Simulation summary

crystal & system & method & remark & result \\
\hline
dissociation step *CH$_{2}$CCHCCH → *CH$_{2}$CCH + *CHC on the (111) facet of Mo & - & harmonic transition-state theory on optB88-vdW//rev-vdW-DF2 & the same calculation in rev-vdW-DF2 missed its lab check on barriers & log₁₀ of the forward rate constant k$_{f}$ (s⁻¹) at 200 °C 7.2; log₁₀ of the forward rate constant k$_{f}$ (s⁻¹) at 300 °C 8.3; log₁₀ of the forward rate constant k$_{f}$ (s⁻¹) at 400 °C 9.1; common logarithm of the rate constant of the back reaction in s⁻¹ per site, at 300 °C and unit coverages -0.5; base-10 logarithm of the reactive sticking coefficient at 300 °C 0.0 \\
the reaction Ti(CH3)Cl3* + AlH2* → Ti(CH3)Cl2* + AlH2Cl* on Al-terminated γ-TiAl(110) & - & harmonic transition-state theory on optB88-vdW//rev-vdW-DF2 & the same calculation in rev-vdW-DF2 missed its lab check on barriers & base-10 logarithm of the per-site forward rate constant in s⁻¹ at 200 °C and unit coverages 8.8; base-10 logarithm of the per-site forward rate constant in s⁻¹ at 300 °C and unit coverages 9.5; base-10 logarithm of the per-site forward rate constant in s⁻¹ at 400 °C and unit coverages 10.0 \\
the reaction RuCp2* → Ru(Cp)* + (Cp)* on Ru(0001) precovered with 3.8 NH per nm² & 1.59 nm² cell & harmonic transition-state theory on RPBE//rev-vdW-DF2 & the saddle is mainly another motion than the bond's breaking; may be too fast, as any rise to the separated fragments isn't counted; the reactant is unbound in this method, so this means little & log₁₀ of the forward rate constant k$_{f}$ (s⁻¹) at 200 °C -12.0; log₁₀ of the forward rate constant k$_{f}$ (s⁻¹) at 300 °C -7.7; log₁₀ of the forward rate constant k$_{f}$ (s⁻¹) at 400 °C -4.7 \\
the reaction Al(C2H5)3* + RhCl(CO)2* → Al(C2H5)3Cl* + Rh(CO)2* on Al/Rh-terminated RhAl(110) & - & harmonic transition-state theory on rev-vdW-DF2 & this method missed its lab check on barriers; a lower path, on which other bonds change too, may exist & base-10 logarithm of the per-site forward rate constant in s⁻¹ at 200 °C and unit coverages 9.0; base-10 logarithm of the per-site forward rate constant in s⁻¹ at 300 °C and unit coverages 9.7; base-10 logarithm of the per-site forward rate constant in s⁻¹ at 400 °C and unit coverages 10.2; common logarithm of the rate constant of the back reaction in s⁻¹ per site, at 300 °C and unit coverages 7.8 \\
surface reaction Al(CH$_{3}$CH(CH$_{2}$)CH$_{3}$)2(acac)(ads) → Al(CH$_{3}$CH(CH$_{2}$)CH$_{3}$)2(ads) + acac(ads) on Al/Sc-terminated Al$_{3}$Sc(111) & acac: acetylacetonate & harmonic transition-state theory on optB88-vdW//rev-vdW-DF2 & the same calculation in rev-vdW-DF2 missed its lab check on barriers; DFT didn't follow the whole path & log₁₀ of the forward rate constant k$_{f}$ (s⁻¹) at 200 °C 9.7; log₁₀ of the forward rate constant k$_{f}$ (s⁻¹) at 300 °C 10.4; log₁₀ of the forward rate constant k$_{f}$ (s⁻¹) at 400 °C 10.9; common logarithm of the rate constant of the back reaction in s⁻¹ per site, at 300 °C and unit coverages 6.6; base-10 logarithm of the reactive sticking coefficient at 300 °C 0.0 \\
the reaction WOF4* + AlH3* → AlH3F* + WOF3* on W(110) & - & harmonic transition-state theory on RPBE//rev-vdW-DF2 & - & base-10 logarithm of the per-site forward rate constant in s⁻¹ at 200 °C and unit coverages 4.3; base-10 logarithm of the per-site forward rate constant in s⁻¹ at 300 °C and unit coverages 5.6; base-10 logarithm of the per-site forward rate constant in s⁻¹ at 400 °C and unit coverages 6.6; common logarithm of the rate constant of the back reaction in s⁻¹ per site, at 300 °C and unit coverages -10.5 \\
the reaction N2* → 2 N* on Rh(111) precovered with 7.0 Cl per nm² & 1.01 nm² cell & harmonic transition-state theory on rev-vdW-DF2 & this method missed its lab check on clean surfaces' barriers; the layer rearranges into a higher form than its reference, and a lower one may exist & log₁₀ of the forward rate constant k$_{f}$ (s⁻¹) at 200 °C -24.5; log₁₀ of the forward rate constant k$_{f}$ (s⁻¹) at 300 °C -18.6; log₁₀ of the forward rate constant k$_{f}$ (s⁻¹) at 400 °C -14.5; common logarithm of the rate constant of the back reaction in s⁻¹ per site, at 300 °C and unit coverages -5.1; base-10 logarithm of the reaction probability per incident gas molecule at 300 °C, if not blocked by the layer -30.9 \\
splitting of chemisorbed C$_{2}$H$_{5}$ into adsorbed C$_{2}$H$_{4}$ and a hydrogen adatom on Al-terminated Al$_{3}$Ti(110) & - & harmonic transition-state theory on optB88-vdW//rev-vdW-DF2 & the same calculation in rev-vdW-DF2 missed its lab check on barriers & log₁₀ of the forward rate constant k$_{f}$ (s⁻¹) at 200 °C -0.2; log₁₀ of the forward rate constant k$_{f}$ (s⁻¹) at 300 °C 2.0; log₁₀ of the forward rate constant k$_{f}$ (s⁻¹) at 400 °C 3.6; common logarithm of the rate constant of the back reaction in s⁻¹ per site, at 300 °C and unit coverages 7.1 \\
the reaction Ni(CH2CHCH2)2* → Ni(CH2CHCH2)(CH2CHCH)* + H* on Ni-terminated δ-Ni2Si(100) (axes b < a < c) & - & harmonic transition-state theory on optB88-vdW//rev-vdW-DF2 & the same calculation in rev-vdW-DF2 missed its lab check on barriers & log₁₀ of the forward rate constant k$_{f}$ (s⁻¹) at 200 °C 7.6; log₁₀ of the forward rate constant k$_{f}$ (s⁻¹) at 300 °C 8.6; log₁₀ of the forward rate constant k$_{f}$ (s⁻¹) at 400 °C 9.3; common logarithm of the rate constant of the back reaction in s⁻¹ per site, at 300 °C and unit coverages 8.7; base-10 logarithm of the reactive sticking coefficient at 300 °C 0.0 \\
CCCCC(ads) → CCC(ads) + C2(ads) on mixed-terminated (Al/Ni) NiAl(110) & - & harmonic transition-state theory on r2SCAN+rVV10//rev-vdW-DF2 & the same calculation in rev-vdW-DF2 missed its lab check on barriers & log₁₀ of the forward rate constant k$_{f}$ (s⁻¹) at 200 °C -1.8; log₁₀ of the forward rate constant k$_{f}$ (s⁻¹) at 300 °C 0.6; log₁₀ of the forward rate constant k$_{f}$ (s⁻¹) at 400 °C 2.3; common logarithm of the rate constant of the back reaction in s⁻¹ per site, at 300 °C and unit coverages 1.9 \\
ligand dissociation CuO(acac)* → acac* + CuO* on the (111) facet of Cu & acac: acetylacetonate & harmonic transition-state theory on RPBE//rev-vdW-DF2 & an earlier saddle may be higher & log₁₀ of the forward rate constant k$_{f}$ (s⁻¹) at 200 °C 4.0; log₁₀ of the forward rate constant k$_{f}$ (s⁻¹) at 300 °C 5.7; log₁₀ of the forward rate constant k$_{f}$ (s⁻¹) at 400 °C 6.9; common logarithm of the rate constant of the back reaction in s⁻¹ per site, at 300 °C and unit coverages 11.9 \\
Ta(CH$_{3}$O)$_{2}$(NH$_{3}$)* decomposition to Ta(CH$_{3}$O)(NH$_{3}$)* and CH$_{3}$O* over the N-terminated (10-11) facet of epsilon-TaN & - & harmonic transition-state theory on r2SCAN+rVV10//rev-vdW-DF2 & the same calculation in rev-vdW-DF2 missed its lab check on barriers & log₁₀ of the forward rate constant k$_{f}$ (s⁻¹) at 200 °C 4.6; log₁₀ of the forward rate constant k$_{f}$ (s⁻¹) at 300 °C 6.2; log₁₀ of the forward rate constant k$_{f}$ (s⁻¹) at 400 °C 7.3; common logarithm of the rate constant of the back reaction in s⁻¹ per site, at 300 °C and unit coverages 3.9 \\
the reaction CCH2CH2C* → 2 CH2C* on Ir(111) & - & harmonic transition-state theory on r2SCAN+rVV10//rev-vdW-DF2 & the same calculation in rev-vdW-DF2 missed its lab check on barriers & log₁₀ of the forward rate constant k$_{f}$ (s⁻¹) at 200 °C -2.4; log₁₀ of the forward rate constant k$_{f}$ (s⁻¹) at 300 °C 0.6; log₁₀ of the forward rate constant k$_{f}$ (s⁻¹) at 400 °C 2.6; common logarithm of the rate constant of the back reaction in s⁻¹ per site, at 300 °C and unit coverages -0.9 \\
the reaction Co(CH3)Cl* + H* → CoCl* + CH4* on Al/Co-terminated CoAl(110) & - & harmonic transition-state theory on optB88-vdW//rev-vdW-DF2 & the same calculation in rev-vdW-DF2 missed its lab check on barriers; the saddle is only one stage's, and another may be higher; DFT didn't follow the whole path & base-10 logarithm of the per-site forward rate constant in s⁻¹ at 200 °C and unit coverages 7.4; base-10 logarithm of the per-site forward rate constant in s⁻¹ at 300 °C and unit coverages 8.6; base-10 logarithm of the per-site forward rate constant in s⁻¹ at 400 °C and unit coverages 9.4 \\
surface step TaCl$_{5}$* + AlH$_{2}$* → TaCl$_{4}$* + AlH$_{2}$Cl* on the aluminum-terminated (110) face of Al$_{3}$Ta & - & harmonic transition-state theory on rev-vdW-DF2 & this method missed its lab check on barriers & base-10 logarithm of the per-site forward rate constant in s⁻¹ at 200 °C and unit coverages 11.4; base-10 logarithm of the per-site forward rate constant in s⁻¹ at 300 °C and unit coverages 11.6; base-10 logarithm of the per-site forward rate constant in s⁻¹ at 400 °C and unit coverages 11.7 \\
the reaction SiHI* → SiI* + H* on Si-terminated NiSi2(111) & - & harmonic transition-state theory on optB88-vdW//rev-vdW-DF2 & the same calculation in rev-vdW-DF2 missed its lab check on barriers & log₁₀ of the forward rate constant k$_{f}$ (s⁻¹) at 200 °C 10.2; log₁₀ of the forward rate constant k$_{f}$ (s⁻¹) at 300 °C 10.7; log₁₀ of the forward rate constant k$_{f}$ (s⁻¹) at 400 °C 11.0; common logarithm of the rate constant of the back reaction in s⁻¹ per site, at 300 °C and unit coverages 8.4 \\
dissociation of SiHCl* into SiH* and Cl* on Si-terminated hexagonal MoSi$_{2}$(10-11) & - & harmonic transition-state theory on rev-vdW-DF2 & this method missed its lab check on barriers; the saddle has no imaginary mode on a rigid slab; the surface itself rearranges & log₁₀ of the forward rate constant k$_{f}$ (s⁻¹) at 200 °C 11.1; log₁₀ of the forward rate constant k$_{f}$ (s⁻¹) at 300 °C 11.3; log₁₀ of the forward rate constant k$_{f}$ (s⁻¹) at 400 °C 11.4; common logarithm of the rate constant of the back reaction in s⁻¹ per site, at 300 °C and unit coverages 7.1 \\
the reaction Mo(NH)Cl4* → Mo(HCl)NCl3* on Mo/N-terminated β-Mo2N(001) & - & harmonic transition-state theory on r2SCAN+rVV10//rev-vdW-DF2 & the same calculation in rev-vdW-DF2 missed its lab check on barriers; no saddle was found on the path & log₁₀ of the forward rate constant k$_{f}$ (s⁻¹) at 200 °C -2.1; log₁₀ of the forward rate constant k$_{f}$ (s⁻¹) at 300 °C 1.0; log₁₀ of the forward rate constant k$_{f}$ (s⁻¹) at 400 °C 3.2 \\
surface dissociation step CH$_{3}$CH(CH$_{3}$)NCHCHNH* + * → CH$_{3}$CH(CH$_{3}$)NCHCHN* + H* on Ni/Si-terminated NiSi(111) & - & harmonic transition-state theory on optB88-vdW//rev-vdW-DF2 & the same calculation in rev-vdW-DF2 missed its lab check on barriers; the surface itself rearranges & log₁₀ of the forward rate constant k$_{f}$ (s⁻¹) at 200 °C 2.7; log₁₀ of the forward rate constant k$_{f}$ (s⁻¹) at 300 °C 4.7; log₁₀ of the forward rate constant k$_{f}$ (s⁻¹) at 400 °C 6.2 \\
C$_{2}$H$_{6}$(ads) → 2 CH$_{3}$(ads) on CoSi$_{2}$(110) with Co/Si termination & - & harmonic transition-state theory on rev-vdW-DF2 & this method missed its lab check on barriers & log₁₀ of the forward rate constant k$_{f}$ (s⁻¹) at 200 °C -14.1; log₁₀ of the forward rate constant k$_{f}$ (s⁻¹) at 300 °C -9.7; log₁₀ of the forward rate constant k$_{f}$ (s⁻¹) at 400 °C -6.6; common logarithm of the rate constant of the back reaction in s⁻¹ per site, at 300 °C and unit coverages -9.8; base-10 logarithm of the reactive sticking coefficient at 300 °C -21.7 \\
the reaction CH3C* → CH2C* + H* on Si-terminated HfSi(210) (axes b < c < a) & - & harmonic transition-state theory on optB88-vdW//rev-vdW-DF2 & the same calculation in rev-vdW-DF2 missed its lab check on barriers & log₁₀ of the forward rate constant k$_{f}$ (s⁻¹) at 200 °C 7.5; log₁₀ of the forward rate constant k$_{f}$ (s⁻¹) at 300 °C 8.4; log₁₀ of the forward rate constant k$_{f}$ (s⁻¹) at 400 °C 9.1; common logarithm of the rate constant of the back reaction in s⁻¹ per site, at 300 °C and unit coverages 9.4 \\
the reaction AlH3Cl* → AlH2Cl* + H* on Al/Ir-terminated IrAl(110) & - & harmonic transition-state theory on r2SCAN+rVV10//rev-vdW-DF2 & the same calculation in rev-vdW-DF2 missed its lab check on barriers; a bond is so stretched that an adsorbate may be little more than its pieces; the barrier may be too low, as DFT didn't follow the whole path & log₁₀ of the forward rate constant k$_{f}$ (s⁻¹) at 200 °C 11.6; log₁₀ of the forward rate constant k$_{f}$ (s⁻¹) at 300 °C 11.9; log₁₀ of the forward rate constant k$_{f}$ (s⁻¹) at 400 °C 12.1; common logarithm of the rate constant of the back reaction in s⁻¹ per site, at 300 °C and unit coverages 4.0 \\
the reaction CH3OH* → CH2OH* + H* on Co(0001) & - & harmonic transition-state theory on optB88-vdW//rev-vdW-DF2 & the same calculation in rev-vdW-DF2 missed its lab check on barriers & log₁₀ of the forward rate constant k$_{f}$ (s⁻¹) at 200 °C 3.3; log₁₀ of the forward rate constant k$_{f}$ (s⁻¹) at 300 °C 4.8; log₁₀ of the forward rate constant k$_{f}$ (s⁻¹) at 400 °C 5.9; common logarithm of the rate constant of the back reaction in s⁻¹ per site, at 300 °C and unit coverages 6.1; base-10 logarithm of the reactive sticking coefficient at 300 °C -6.2 \\